Computed values

According to PBE, the (010) surface of MnFe2 (Cmmm) (6.0 Å film) (remark: doubtful) has a work function Φ of 4.73 eV.
At the PBEsol level, a (11-20)-oriented surface of ordered Cd0.5Zn0.5S (P3m1, #156) (3.9 Å thick film) shows an E_vac − E_VBM of 6.25 eV.
According to PBEsol, ScInN2 (P3m1) has a mean atomic volume of 14.8 A^3/atom.
At the PBEsol level, a (0 1 0)-oriented surface of ordered W0.5Mo0.5 (Cmmm, #65) (11.2 Å thick film) shows a work function Φ of 4.71 eV.
According to PBE, ordered Cd0.5Zn0.5O (Pmc2_1, #26) has a mean atomic volume of 14.6 A^3/atom.
At the WC level, Lu3Sc5Te (P-62m, #189) shows an average DOS within approximately ±0.4 eV of the Fermi level of 1.221 states/eV per atom.
According to PET-MAD-S 1.6 (machine-learned potential), ordered Sn0.5Ge0.25Si0.25 (R3m, #160) has a G_Hill of 27.01 GPa, a modulus of elasticity (Hill average) of 69.42 GPa, a stiffness matrix element C11 of 95.42 GPa, a stiffness matrix element C12 of 37.50 GPa, a stiffness matrix element C13 of 29.69 GPa and a stiffness matrix element C33 of 100.5 GPa.
According to PBEsol, a (1 0 0)-oriented surface of YNbO4 (P2_1, #4) (5.2 Å thick film) has an E_vac − E_VBM of 6.93 eV.
According to PBE, the (110) surface of TaWMo (I4mm) (11.2 Å film) has an average DOS within approximately ±0.2 eV of the Fermi level of 0.711 states/eV per atom.
According to PW91, CsCrP2Te7 (C2, #5) has a net magnetization of 0.27 μB per atom.
According to WC, the (11-20) surface of ZnSnCTe (R3m) (7.6 Å film) has a calculated minimum direct band gap of 0.727 eV.
At the PBEsol level, the (110) surface of rock-salt TaC (Fm-3m) (9.4 Å film) shows an E_surf of 3.60 J/m^2. Experimentally, TaC (phase not stated) has a mean surface energy of 1.29 J/m² (1373 K).
At the BLYP level, a (1 1 0)-oriented surface of rock-salt HfN (Fm-3m, #225) (12.7 Å thick film) shows a work function Φ of 2.83 eV. As measured, HfN (Fm-3m) has a work function of 3.7 eV.
At the PBE level, a (1 0 0)-oriented surface of ordered InP0.6As0.4 (Imm2, #44) (8.6 Å thick film) shows an electron affinity χ of 4.05 eV.
At the PBE level, the (100) surface of TiTa2Nb2N5 (C2/m) (10.4 Å film) (remark: doubtful: it includes the strain energy of another functional's geometry) shows an E_surf of 1.78 J/m^2.
According to PBE, a neutral V_Be center (site 1 of 3) in MgBe3O4 (Cm, #8) (simulation box of 32 atoms) has a largest single-site spin moment (m_max) of 0.431 μB.
At the r2SCAN level, a (10-10)-oriented surface of YTaC2 (R-3m, #166) (3.8 Å thick film) shows a work function Φ of 3.40 eV.
At the SevenNet-0 (machine-learned potential) level, BaCaLiMgZn2 (Pm, #6) shows a mean atomic volume of 26.5 A^3/atom.
According to PBE, In4AsN3 (P-43m) has a mean atomic volume of 19.0 A^3/atom.
According to r2SCAN+D3(BJ)-ATM, NbW2S3Se3 (Cm, #8) has an average DOS within approximately ±0.2 eV of the Fermi level of 0.333 states/eV per atom.
According to LDA, a neutral C_Si center (3-fold site) in Ge5Si2C5 (Pm, #6) (24-atom supercell, referenced to the pure elements) (remark: doubtful: it includes the strain energy of another functional's geometry) has a formation enthalpy of 3.86 eV.
At the PBE level, the (100) surface of Sc4InN5 (I4/m) (7.2 Å film) shows an E_surf of 1.41 J/m^2.
At the HSE06@PBE level, N substituting for O (next to 1 Si) in HfSn2SiO8 (Cmmm) (1 in 16) (remark: doubtful) shows a calculated widest gap in the density of states around EF of 3.008 eV.
At the PBE level, a (10-10)-oriented surface of wurtzite HgS (11.0 Å thick film) shows an electron affinity χ of 5.13 eV.
According to RPBE, Nb5W3C8 (I4/mmm, #139) has an average DOS within approximately ±0.4 eV of the Fermi level of 0.429 states/eV per atom.
According to PBEsol, an I_S center (next to 2 Mo and 1 Re) in MoReS2Te2 (Imm2, #44) (1/8 substitution) has an average DOS within approximately ±0.4 eV of the Fermi level of 0.389 states/eV per atom.
According to PBEsol, an O_N center (site 4 of 4) in ordered W0.5Mo0.5N (P3m1, #156) (1/16 substitution) has an average DOS within approximately ±0.4 eV of the Fermi level of 0.390 states/eV per atom.
According to PBE, a (0001)-oriented surface of 4H hexagonal Ag (12.1 Å thick film) has an E_surf of 0.72 J/m^2. When Ag (Fm-3m) is measured, the mean surface energy is 1.12 J/m² (solid at melting point).
According to PBEsol, a (1 1 0)-oriented surface of AlN (F-43m, #216) (6.2 Å thick film) has an E_vac − E_VBM of 5.80 eV. Experimentally, AlN (P63mc) has an ionisation energy of 9.5 eV (air-exposed epitaxial film, unchanged after sputter and anneal, synchrotron ARUPS).
According to PBE, a (1 0 0)-oriented surface of CoAuAs2S2 (P2_1, #4) (17.6 Å thick film) has an E_surf of 0.36 J/m^2.
According to LDA, the (110) surface of zinc-blende CuCl (F-43m) (9.6 Å film) (remark: doubtful: the cells may differ in a second way, such as a distortion that only some of them made, so their differences needn't come from the stated change) has an electron affinity χ of 4.49 eV.
According to PBEsol, a (0 1 0)-oriented surface of TaNbCS (Imm2, #44) (6.3 Å thick film) has an average DOS within approximately ±0.2 eV of the Fermi level of 0.595 states/eV per atom.